{"formula": "Bi3O4Cl", "sg": "C2/c", "case": "n-type conduction", "xc": "HSE06 with spin–orbit coupling", "Seebeck coefficient at 600 K (doping 1e+18 per cm³) [μV/K]": -535, "Seebeck coefficient at 600 K (doping 1e+19 per cm³) [μV/K]": -340, "Seebeck coefficient at 600 K (doping 1e+20 per cm³) [μV/K]": -166, "Seebeck coefficient at 600 K (doping 1e+21 per cm³) [μV/K]": -56}
{"formula": "CoScTe", "sg": "F-43m", "case": "T = 600 K", "xc": "r²SCAN", "frequency below which heat is carried in 100 nm grains (50%) [cm-1]": 102, "frequency below which heat is carried in 100 nm grains (90%) [cm-1]": 151}
{"formula": "Bi2PdO4", "sg": "P4/ncc", "xc": "HSE06 with spin–orbit coupling", "undoped conductivity over relaxation time (a, 900 K) [×10¹⁸ per Ω m s]": 0.0015, "undoped conductivity over relaxation time (c, 900 K) [×10¹⁸ per Ω m s]": 0.0044}
{"formula": "half-Heusler NbCoGe", "case": "T = 600 K", "xc": "r²SCAN", "lattice thermal conductivity [W/(m K)]": 18, "isotopically pure lattice thermal conductivity [W/(m K)]": 19, "lattice thermal conductivity in 100 nm grains [W/(m K)]": 13, "lattice thermal diffusivity [mm²/s]": 6.8, "isochoric heat capacity [MJ/(m³ K)]": 2.66, "heat capacity weighted anharmonic linewidth percent of frequency": 0.74}
{"formula": "ZnGa2Te2S2", "sg": "P1", "case": "n-type conduction", "xc": "r2SCAN with spin–orbit coupling", "Seebeck coefficient at 600 K (doping 1e+18 per cm³) [μV/K]": -536, "Seebeck coefficient at 600 K (doping 1e+19 per cm³) [μV/K]": -343, "Seebeck coefficient at 600 K (doping 1e+20 per cm³) [μV/K]": -182, "Seebeck coefficient at 600 K (doping 1e+21 per cm³) [μV/K]": -77}
{"formula": "AgZnPS4", "sg": "Pna21", "xc": "r²SCAN", "vibrational free energy (50 K) [meV/atom]": 43, "vibrational free energy (100 K) [meV/atom]": 39, "vibrational free energy (200 K) [meV/atom]": 22, "vibrational free energy (298 K) [meV/atom]": -5, "vibrational free energy (600 K) [meV/atom]": -127, "vibrational free energy (1000 K) [meV/atom]": -347}
{"formula": "Y2MgVO6", "sg": "P21/c", "xc": "r2SCAN+U", "isochoric specific heat at 298 K [J/(g K)]": 0.547}
{"formula": "KBe2B3O7", "sg": "C2/c", "case": "n-type conduction", "xc": "HSE06 with spin–orbit coupling", "Seebeck coefficient at 600 K (doping 1e+18 per cm³) [μV/K]": -513, "Seebeck coefficient at 600 K (doping 1e+19 per cm³) [μV/K]": -316, "Seebeck coefficient at 600 K (doping 1e+20 per cm³) [μV/K]": -138}
{"formula": "Ca2W3O8", "sg": "Cm", "case": "T = 600 K", "xc": "r2SCAN+U", "frequency below which heat is carried (50%) [cm-1]": 58, "frequency below which heat is carried (90%) [cm-1]": 140}
{"formula": "Na3VO3S", "sg": "R3c", "case": "n-type conduction", "xc": "r2SCAN with spin–orbit coupling", "remark": "The electrons are so heavy that they may hop rather than move in bands, which the calculation assumes", "Seebeck coefficient at 900 K (doping 1e+18 per cm³) [μV/K]": -858, "Seebeck coefficient at 900 K (doping 1e+19 per cm³) [μV/K]": -659, "Seebeck coefficient at 900 K (doping 1e+20 per cm³) [μV/K]": -461, "Seebeck coefficient at 900 K (doping 1e+21 per cm³) [μV/K]": -261}
{"formula": "Sb3AsS6", "sg": "Pmc21", "xc": "r2SCAN+rVV10", "highest phonon frequency [cm-1]": 371, "highest longitudinal phonon frequency at gamma [cm-1]": 371}
{"formula": "1T-PtS2", "sg": "P-3m1", "xc": "HSE06 with spin–orbit coupling", "undoped conductivity over relaxation time (600 K) [×10¹⁸ per Ω m s]": 5.7e-05, "undoped conductivity over relaxation time (900 K) [×10¹⁸ per Ω m s]": 0.0077}
{"formula": "HgF2", "sg": "Fm-3m", "case": "holes", "xc": "r2SCAN with spin–orbit coupling", "remark": "The undoped crystal's own electrons and holes change the coefficient by 10 μV/K or more up to 10¹⁸ per cm³ at 900 K, and the second set's often at heavier doping and lower temperature too. Those values hang on the gap, and on giving electrons and holes the same relaxation time. r2SCAN usually makes a gap too narrow. HSE06 gives these bands a gap of 2.48 eV", "Seebeck coefficient at 900 K (doping 1e+18 per cm³) [μV/K]": 407, "Seebeck coefficient at 900 K (doping 1e+19 per cm³) [μV/K]": 628, "Seebeck coefficient at 900 K (doping 1e+20 per cm³) [μV/K]": 437, "Seebeck coefficient at 900 K (doping 1e+21 per cm³) [μV/K]": 249}
{"formula": "Sr2Pd3O8", "sg": "R-3m", "case": "at 300 K", "xc": "r²SCAN", "lattice thermal conductivity (a) [W/(m K)]": 21, "lattice thermal conductivity (b) [W/(m K)]": 21, "lattice thermal conductivity (c) [W/(m K)]": 15}
{"formula": "6H-RbMgH3", "xc": "r²SCAN", "mean phonon frequency (Rb) [cm-1]": 90, "mean phonon frequency (Mg) [cm-1]": 240, "mean phonon frequency (H) [cm-1]": 855}
{"formula": "V8C7", "sg": "P4332", "case": "at 300 K", "xc": "r²SCAN", "remark": "metallic, and in good metals electrons carry most of the heat; the lattice part leaves out scattering by electrons, so may be too high", "lattice thermal conductivity [W/(m K)]": 30, "isotopically pure lattice thermal conductivity [W/(m K)]": 30, "lattice thermal conductivity in 100 nm grains [W/(m K)]": 13, "lattice thermal diffusivity [mm²/s]": 10, "isochoric heat capacity [MJ/(m³ K)]": 2.95, "heat capacity weighted anharmonic linewidth percent of frequency": 0.38}